gas-phase dissociation AsMe2(OSiMe3)⁺ → AsMe(OSiMe3)⁺ + CH3
functional: ωB97M-V//ωB97X-D3(BJ)
remark: not checked against measurements
dissociation energy at 0 K: 1.82 eV

α-cristobalite SiO2(101) with 4.9 single silanols per nm², reaction O-Cu(hfac)* + N2H4 → O-Cu(NHNH2)* + Hhfac (co-reactant's ligand exchange; following O-H* + Cu(hfac)2 → O-Cu(hfac)* + Hhfac; the grafted Cu is bonded to one O of the surface), 1.63 nm² cell
functional: transition-state theory on r2SCAN+rVV10
remark: this method missed its lab check on barriers; the products lie above the transition state
log10 of the rate of crossing the barrier in s⁻¹ (from the gas at 1 Torr, per free site, 400 °C): 1.8
log10 of the rate constant of crossing the barrier in s⁻¹ (from the adsorbed state, 100 °C): -6.4
log10 of the rate constant of crossing the barrier in s⁻¹ (from the adsorbed state, 200 °C): -2.2
log10 of the rate constant of crossing the barrier in s⁻¹ (from the adsorbed state, 300 °C): 0.5
log10 of the rate constant of crossing the barrier in s⁻¹ (from the adsorbed state, 400 °C): 2.4

amorphous Al2SiO5, reaction Si-O + HCl → Si-Cl + H-O of one molecule with one Si-O bond, mean over 2 typical bonds
functional: PBE0-D3(BJ) on r2SCAN+rVV10 geometries
remark: barely checked against measurements; a learned potential made the glass; probably about 0.2 eV too low, to judge by coupled cluster on molecules; the search is unsure in glasses with a metal; many such bonds gave no path; the molecule may have easier ways to react; at some sites it includes the molecule's move from another atom, where it may react more easily
activation barrier (from the molecule's lowest state beside the bond): 2.12 eV

a 3-atom Mg cluster on bare InP(110), lowest form found, unreacted with the surface
functional: PBEsol
remark: the same calculation in r2SCAN+rVV10 missed its lab check; may include a change of the surface itself; the intact adatom is only metastable; the flat form isn't level
binding energy per atom against isolated adatoms (positive if bound): 0.01 eV
energy to detach one atom as an isolated adatom: 0.47 eV

amorphous In-Ga-Zn oxide (In:Ga:Zn = 10:1:1), O atom (bonded to 4 In; 2.46 Å from the defect) at an O vacancy (charge +2; the missing O was bonded to 3 In; nearest metals In at 1.8 Å, In at 2.4 Å, In at 2.5 Å, In at 3.2 Å and In at 3.3 Å)
functional: r²SCAN
remark: such values missed their lab check; a learned potential made the glass; the sign means little, as η is near 1
quadrupole coupling C_Q of ¹⁷O: -1.93 MHz
field-gradient asymmetry η: 0.93

non-defective N atom near the Si3N4/Si(001) interface, 2.0 Å into the amorphous Si3N4 from interface 2, total charge +1, reaction: H in a bond of the channel → H on the interface's N
functional: HISS + transition-state theory with a kT/h prefactor
remark: one path at one site in one model; not checked against measurements
log10 of the zero-point-corrected forward rate per second (at 125 °C): -15.9
log10 of the zero-point-corrected forward rate per second (at 400 °C): -3.9
log10 of the zero-point-corrected reverse rate per second (at 125 °C): -11.0
log10 of the zero-point-corrected reverse rate per second (at 400 °C): -1.0

amorphous In-Zn oxide (In:Zn = 1:3), O atom (bonded to 1 In and 3 Zn at 1.98 to 2.12 Å), defect-free, quenched sample 7
functional: HSE06 on r2SCAN geometries
remark: such values missed their lab check; a learned potential made the glass
quadrupole coupling C_Q of ¹⁷O: 2.96 MHz

single S atom adsorbed on Mo(211)
functional: transition-state theory on PBEsol
remark: the same calculation in r2SCAN+rVV10 missed its lab check on barriers; the prefactor is assumed, and may be tenfold off
rate per path of hopping in the easiest direction (25 °C): 6.2e+06 s⁻¹
rate per path of hopping in the easiest direction (100 °C): 1.2e+08 s⁻¹
rate per path of hopping in the easiest direction (250 °C): 4.1e+09 s⁻¹
rate per path of hopping in the easiest direction (400 °C): 3.1e+10 s⁻¹

TiN in Fm-3m, in shear on (111) along [11-2], other stresses relaxed
functional: r²SCAN
stiffness of the softest long-wavelength acoustic wave (at 14% shear strain): 127.4 GPa

zinc-blende Si0.5Ge0.5, Hg-on-Si substitution, an ordered alloy, charge -1, spin 1/2, about Cs symmetry, nucleus: Si with 4 Ge at 2.38 to 2.41 Å, 6.2 Å from the atom with the most spin
functional: PBEsol on HSE06 geometries
remark: sensitive to the k-mesh
net spin on the atom (in its Voronoi cell): 0.020 electrons

Si2N2O (disilicon dinitride oxide) in Cmc21, P-on-Si substitution next to a P-on-Si substitution, charge -2, C1 symmetry, local vibrational mode: the highest of 2, mainly a stretch of N-P
functional: RPBE at r2SCAN's lattice
remark: its lab check passed, but had no case like this
harmonic wavenumber: 1276 cm-1

In-Ga-Zn oxide (amorphous, 3:2:1 metal atomic ratio), O atom (bonded to 2 Ga and 1 Zn; 3.85 Å from the defect) at an O vacancy with one H 2.9 Å away (charge -1; as H on metal; the missing O was bonded to 1 In, 1 Ga and 2 Zn; the metals nearest to the vacant site are Ga at 1.7 Å, In at 1.9 Å, Zn at 2.2 Å, Zn at 2.3 Å and In at 3.6 Å)
functional: r²SCAN
remark: such values missed their lab check; a learned potential made the glass; it may ionize in a larger cell; metals trap two of the electrons, and in HSE06 such forms are almost never as stable as charge +1
quadrupole coupling C_Q of ¹⁷O: 5.77 MHz
field-gradient asymmetry η: 0.65

gas-phase ligand exchange between SiH2I2 and In(CH3)3 to form SiHI2CH3 and InH(CH3)2
functional: PW6B95-D3(BJ)//ωB97X-D3(BJ)
remark: not checked against measurements
reaction enthalpy at 298 K: -35.7 kJ/mol

non-crystalline Ga-Zn oxide of metal composition Ga:Zn = 1:2, O atom (bonded to 2 Ga and 1 Zn; 3.25 Å from the defect) at an O vacancy with one H 3.9 Å away (charge -1; as H on metal; the missing O was bonded to 4 Zn; the metals nearest to the vacant site are Zn at 1.6 Å, Zn at 1.8 Å, Zn at 1.9 Å, Zn at 2.1 Å and Zn at 2.9 Å)
functional: r²SCAN
remark: such values missed their lab check; a learned potential made the glass; it may ionize in a larger cell; metals trap two of the electrons, and in HSE06 such forms are almost never as stable as charge +1
quadrupole coupling C_Q of ¹⁷O: 5.18 MHz
field-gradient asymmetry η: 0.25

single Mg adatom on monolayer MoSe2
functional: HSE06+D3(BJ)//r2SCAN+rVV10
remark: the same calculation in r2SCAN+rVV10 missed its lab check on metal adatoms
adsorption energy from the free atom (negative if bound): -0.501 eV

baddeleyite-type hafnium(IV) oxide, W-on-Hf substitution next to H in an interstitial position, spin magnetic moments of 1 and 2 μB in charge states +2 and +1, respectively, metastable in charge state +1
functional: r²SCAN
remark: the spin is unsure; the pair isn't bound at some charges; the host also self-traps holes; such barriers missed their lab check, and real ones can be far lower
Marcus capture barrier (hole capture at charge +1): 0.80 eV